DFT results

Task: estimate the ωB97M-V/SMD//B3LYP-D4 with no outer waters result for the water-solvated [Cr(C₄H₃O₆)(H₂O)₃] complex (octahedral, quartet, ligand bound by 1 alcohol O and 2 carboxyl O, protonated at alcohol O; ligand, in any protonation state: L-tartrate).
Answer: Wiberg bond order from Cr to the ligand's alcohol O 0.63, lowest Wiberg bond order from Cr to the ligand's carboxyl O 0.43, highest Wiberg bond order from Cr to the ligand's carboxyl O 0.45, lowest Wiberg bond order from Cr to water 0.24 and highest Wiberg bond order from Cr to water 0.28